Computed values

Compound & System & Method & Remark & Result \\
\hline
unsaturated bond on a Si atom bonded to three other Si atoms, close to the interface of SiO₂ on Si(001), model 3 & 0.8 Å into the Si from interface 2, total charge 0, reaction: Si• + HCl → Si-Cl + H & HSE06 & one path at one site in one model; the start was held apart, and is no minimum; the released atom ends up bonded, not free; may include a change elsewhere in the stack; not checked against measurements & energy of the initial state with respect to the neutral dangling bond plus free HCl 1.03 eV \\
•Ga≡As3 defect near the HfO₂/GaAs(110) interface & 1.0 Å into the GaAs from interface 2, the lower (110) face of GaAs against HfO2, total charge 0, reaction: Ga• + HCl → Ga-Cl + H & RPBE & one path at one site in one model; the released atom ends up bonded, not free; not checked against measurements & energy of the initial state with respect to the neutral dangling bond plus free HCl 1.91 eV; apparent activation energy relative to the separated neutral dangling bond and gas-phase HCl 2.09 eV; energy of the reaction-path end point relative to the neutral dangling bond and HCl at infinite separation 1.07 eV \\